Calculated properties

Cd<sub>14</sub>TiSe<sub>16</sub> [No. 113] / r2SCAN+rVV10 / bulk modulus 46 GPa
Zn<sub>15</sub>Ni<sub>13</sub>Co<sub>2</sub>O<sub>30</sub>(OH)<sub>2</sub> [No. 8] / r2SCAN+U / bulk modulus 187 GPa